Computed values

β-Si$_{3}$N$_{4}$, $\mathrm{V_{N}}$-$\mathrm{H_{i}}$ associate, 3-fold Si-coordinated N site, mean distance 1.74 Å, total magnetic moment 1 μB for q = -1 and 0 μB for q = -2, metastable configuration for q = -1 by DD-r²SCAN (remark: one charge is never the lowest (negative U)) -> ΔQ in the one-dimensional configuration coordinate diagram (-1/-2) 1.78 amu^½ Å, peak atomic displacement for the -1/-2 charge-state pair 0.26 Å
ABC-type thermal ALD of Ir on Ir(211) (A = Ir(EtCp)(cod), B = O$_{2}$, C = H$_{2}$), doses: 10 Pa for 2 s then 100 Pa for 10 s then 100 Pa for 10 s, with 5 s purges, cod: 1,5-cyclooctadiene by a mean-field microkinetic model on rev-vdW-DF2 (worse than guessing on published processes) (remark: this model missed its lab check; every site acts as a step edge in the model; the precursor already loosens a ligand as it lands; the model has no sink for the precursor's carbon, so any that stays limits growth; rests on which adsorbates are assumed to crowd each other; the precursor may go on decomposing, so the real window may end far lower; the film may be impure; by-products leave only because the model's crowding weakens their binding; near this end, the outcome rests on a by-product's vapour pressure, which is very unsure) -> T$_{min}$ of the ALD window (scan range 50–400 °C) 325 °C
gas-phase oxidative addition NbHCp2 + CH3OH → NbH2(CH3O)Cp2 by ωB97X-D3(BJ) -> S(TS) − S(separated reactants) at 298 K and 1 bar on the singlet spin surface -186.3 J/(mol K), ΔZPVE from the separated reactants to the singlet TS -1.6 kJ/mol
ZnO (P63mc) with P on 1.39% of the Zn sites (5.9×10²⁰ cm⁻³), periodic array of neutral dopants, at the undoped r2SCAN lattice, site symmetry 3m, no spin-orbit coupling by LAK on r²SCAN geometries (remark: the same calculation in HSE06 missed its lab check) -> conductivity effective mass along c (pristine host, rigid-band model, same electron density) 0.508 mₑ, Drude effective mass transverse to the c axis of the dopant-free host with the same number of electrons in rigid bands 0.526 mₑ
4H-SiC (P63mc), Sc on Si's site next to interstitial O, 4H polytype, charge -3, on the Si site with 4 C at 1.88 to 1.89 Å, atom: C with 3 Si at 1.79 to 1.86 Å and 1 Sc at 2.17 Å, 2.2 Å from the defect by PBEsol ΔSCF on r²SCAN geometries (remark: such values missed their lab check) -> C 1s XPS chemical shift vs. the equivalent site in the defect-free crystal -2.45 eV, C 1s core-level shift with respect to the site-averaged pristine bulk value -2.47 eV
NbSi$_{2}$ (#180), point defect $\mathrm{B_{i}}$, in 1 bar B$_{2}$H$_{6}$ + 1 bar H$_{2}$, provided no compound precipitates by PBEsol on rescaled r²SCAN geometries (remark: not checked against measurements; beyond the dilute limit, so only a formal value) -> common logarithm of the equilibrium B-to-host atom ratio in solid solution at 400 °C -1.7, common logarithm of the equilibrium B-to-host atom ratio in solid solution at 800 °C 0.8
reaction H2* → 2 H* on Si-terminated Mo3Si(110) precovered with 17.7 H per nm², slab cell with a surface area of 1.35 nm² by RPBE//rev-vdW-DF2 (remark: not checked against measurements; an adsorbed state may be short-lived; the layer rearranges into a higher form than its reference, and a lower one may exist; the search may have missed a lower arrangement of the layer) -> reaction energy with each species adsorbed separately 0.25 eV
step c-[CH$_{2}$CH$_{2}$CH$_{2}$CHCH$_{2}$CH$_{2}$CHCH](ad) → cod(ad) + H(ad) on the (111) facet of Pt, cod: 1,5-cyclooctadiene by rev-vdW-DF2 (remark: not checked against measurements) -> reaction energy with each species adsorbed separately -0.01 eV